| Crystal | Case | Method | Remark | Result |
|---|---|---|---|---|
| single Ti atom on free-standing ML 1H-MoS2 with one empty S column | at the highest point of the minimum-energy path through the sheet | r²SCAN+rVV10 | - | atom–sheet distance, measured from the sheet's mid-plane 0.47 Å; Bader charge on the Ti atom 0.87 e; Hirshfeld moment on Ti 0.00 μ_B; M_tot 0 μ_B; nearest-neighbour Ti–Mo distance 2.15 Å; nearest-neighbour Ti–S distance 2.50 Å |
| single W atom on free-standing ML 1H-MoS2 with one empty S column | at the highest point of the minimum-energy path through the sheet | r²SCAN+rVV10 | - | atom–sheet distance, measured from the sheet's mid-plane 0.43 Å; Bader charge on the W atom 0.26 e; Hirshfeld moment on W 0.00 μ_B; M_tot 0 μ_B; nearest-neighbour W–Mo distance 2.22 Å; nearest-neighbour W–S distance 2.65 Å |
| one Co atom on free-standing monolayer 1H-MoTe2 with two Te vacancies, one in each face and as close as they can be | at the transition state for passing through | r²SCAN+rVV10 | - | atom–sheet distance, measured from the sheet's mid-plane 0.96 Å; Bader charge on the Co atom -0.26 e; Hirshfeld moment on Co 1.62 μ_B; M_tot 1 μ_B; nearest-neighbour Co–Mo distance 2.32 Å; sheet distortion energy (E_dist) 1.77 eV |
| individual Cd atom on a substrate-free, vacancy-free h-BN single layer | at the highest point of the minimum-energy path through the sheet | r²SCAN+rVV10 | - | atom–sheet distance, measured from the sheet's mid-plane 0.59 Å; Bader charge on the Cd atom 0.63 e; Hirshfeld moment on Cd 0.00 μ_B; M_tot 0 μ_B; nearest-neighbour Cd–N distance 2.07 Å; nearest-neighbour Cd–B distance 2.08 Å |
| one Cu atom on a perfect, vacancy-free 1H-MoTe2 ML sheet (freestanding) | at its landing site | r²SCAN+rVV10 | this method missed its lab check | atom–sheet distance, measured from the sheet's mid-plane 2.90 Å |
| one Zr atom on free-standing graphene with a 21.8° tilt boundary of pentagons and heptagons | at the transition state for passing through | r²SCAN+rVV10 | - | atom–sheet distance, measured from the sheet's mid-plane 0.75 Å; Bader charge on the Zr atom 2.09 e; nearest-neighbour Zr–C distance 2.08 Å; sheet distortion energy (E_dist) 11.62 eV |
| single Zr atom on free-standing ML 1H-WS2 with one empty S column | at the highest point of the minimum-energy path through the sheet | r²SCAN+rVV10 | - | atom–sheet distance, measured from the sheet's mid-plane 0.00 Å; Bader charge on the Zr atom 1.27 e; Hirshfeld moment on Zr 0.00 μ_B; M_tot 0 μ_B; nearest-neighbour Zr–W distance 2.42 Å; nearest-neighbour Zr–S distance 2.74 Å |
| isolated Al atom on suspended defect-free single-layer h-BN, strained 6% biaxially in tension | at its landing site | r²SCAN+rVV10 | this method missed its lab check | atom–sheet distance, measured from the sheet's mid-plane 2.24 Å |
| Zn (single atom) / free-standing pristine 1L GaS | at its landing site | r²SCAN+rVV10 | this method missed its lab check | atom–sheet distance, measured from the sheet's mid-plane 5.37 Å |
| one Cd atom on free-standing graphene with a single C vacancy | where it lands | r²SCAN+rVV10 | this method missed its lab check | atom–sheet distance, measured from the sheet's mid-plane 2.25 Å |
| one Re atom on a perfect, vacancy-free 1T-ZrS2 ML sheet (freestanding) | at the highest point of the minimum-energy path through the sheet | r²SCAN+rVV10 | - | atom–sheet distance, measured from the sheet's mid-plane 0.26 Å; Bader charge on the Re atom 0.25 e; Hirshfeld moment on Re 0.60 μ_B; M_tot 1 μ_B; nearest-neighbour Re–S distance 2.36 Å; nearest-neighbour Re–Zr distance 2.51 Å |
| one W atom on free-standing monolayer 1H-WS2 with a vacancy of one W and all its six S neighbours | at its landing site | r²SCAN+rVV10 | this method missed its lab check | atom–sheet distance, measured from the sheet's mid-plane 0.38 Å |
| one Ir atom on a perfect, vacancy-free 1T-PtSe2 ML sheet (freestanding) | at its landing site | r²SCAN+rVV10 | this method missed its lab check | atom–sheet distance, measured from the sheet's mid-plane 1.62 Å |
| individual Cs atom on a free-standing 1H-WS2 membrane with a single-atom W vacancy | at its landing site | r²SCAN+rVV10 | this method missed its lab check | atom–sheet distance, measured from the sheet's mid-plane 4.30 Å |
| single Ir atom on suspended 1H-MoS2 monolayer with a nearest opposite-face pair of S vacancies at 6% biaxial tension | at its landing site | r²SCAN+rVV10 | this method missed its lab check | atom–sheet distance, measured from the sheet's mid-plane 0.58 Å |
| one Ir atom on unsupported perfect graphene | at the highest point of the minimum-energy path through the sheet | r²SCAN+rVV10 | - | atom–sheet distance, measured from the sheet's mid-plane 0.50 Å; Bader charge on the Ir atom 0.71 e; Hirshfeld moment on Ir 0.06 μ_B; M_tot 1 μ_B; nearest-neighbour Ir–C distance 1.92 Å; sheet distortion energy (E_dist) 13.92 eV |